Calculated properties

| compound | symmetry | system | functional | remark | E_vac − E_CBM [eV] |
|---|---|---|---|---|---|
| InGaS2 | P21/m | (010) surface, 5.5 Å film | HISS | - | 3.2 |
| Janus SnSSe | P3m1 | atomically thin sheet, 5 layers | HSE06@PBE | doubtful | 6.0 |